First-principles data

1. Sc4GaC2Bi in P-6m2, (11-20) surface, 5.0 Å film: r2SCAN meta-GGA average DOS within approximately ±0.2 eV of the Fermi level 0.294 states/eV per atom